{"formula": "Ga2BiLaO6", "sg": "P4/mmm, #123", "xc": "WC", "remark": "doubtful: it includes the strain energy of another functional's geometry", "formation energy [eV per atom]": -2.04}
{"formula": "ordered Sn0.1Si0.4Ge0.5", "sg": "I-4, #82", "xc": "AM05+SOC", "remark": "doubtful: it includes the strain energy of another functional's geometry", "formation energy [eV per atom]": 0.04}
{"formula": "bismuth trioxide (Bi2O3)", "sg": "Fd-3m, #227", "xc": "rev-vdW-DF2", "formation energy [eV per atom]": -1.31, "measured": "Bi2O3 (P21/c): formation enthalpy -573.9 kJ/mol, or -1.19 eV/atom"}
{"formula": "AlScLa2O6", "sg": "P4/mmm, #123", "xc": "DFT-LDA", "formation energy [eV per atom]": -3.75}
{"formula": "cubic PbHfO3", "sg": "Pm-3m", "xc": "DFT (r2SCAN)", "formation energy [eV per atom]": -2.83}
{"formula": "Al2B3N3P2", "sg": "Cm", "xc": "DFT (PBE)", "formation energy [eV per atom]": -0.54}
{"formula": "GaIn2BBi4", "sg": "P3m1, #156", "xc": "DFT (PBE)", "formation energy [eV per atom]": 0.37}
{"formula": "In14CoMn6Tm9", "sg": "Fm-3m, #225", "xc": "DFT (PBE)", "formation energy [eV per atom]": -0.14}